Calculated properties

MgSbAs (space group Cmc2$_1$) by SOGGA (remark: doubtful: it includes the strain energy of another functional's geometry) -> ΔH$_{mix}$ relative to MgSb$_2$ (Cmce) and MgAs$_2$ (Cmce) 14.41 meV/atom
Mg$_2$Sb$_3$As (space group Cm) by SOGGA (remark: doubtful: it includes the strain energy of another functional's geometry) -> ΔH$_{mix}$ relative to MgSb$_2$ (Cmce) and MgAs$_2$ (Cmce) 8.463 meV/atom